DFT results

Task: estimate the r2SCAN+SOC result for CaPtAsN in P4/nmm, tetragonal.
Answer: density of states N(E) averaged over approximately E$_F$ ± 0.2 eV 0.422 states/eV per atom

Q: What does HSE06 give for WMoRh$_2$ in P4/mmm, tetragonal?
A: The Θ$_D$ (elastic) is 481.0 K.